clean m-HfO2(-111), recoil ejection of Hf from the surface, PKA: Hf with 6 Hf–O bonds to the surface, depth from topmost atom: 0.91 Å, E_PKA = 17.38 eV, direction: outward normal, cell: 1.31 nm², temperature: 0 K, one trajectory
functional: r²SCAN molecular dynamics
kinetic energy of the Hf along the normal (at 13.65 fs): 15.07 eV
kinetic energy of the Hf along the normal (at 25.26 fs): 12.22 eV
kinetic energy of the Hf along the normal (at 41.1 fs): 8.88 eV
kinetic energy of the Hf along the normal (at 58.99 fs): 6.13 eV
kinetic energy of the Hf along the normal (at 78.66 fs): 3.68 eV
kinetic energy of the Hf along the normal (at 108.3 fs): 2.30 eV